W2MoN3 (C2) | BEEF-vdW | DOS near EF (about ±0.4 eV) 0.560 states/eV per atom
SrCrMn2F8 (100) (Cmmm), t_film = 7.0 Å | MACE-MPA-0 (machine-learned potential) (remark: not the ground state) | specific surface energy 0.34 J m⁻²
Pt3In (I4/mmm) | BLYP (remark: doubtful: it includes the strain energy of another functional's geometry) | E_f -0.18 eV per atom
Mg5Rh6Sn (010) (Cmmm), t_film = 19.7 Å | r²SCAN+D3(BJ) | electron work function 4.34 eV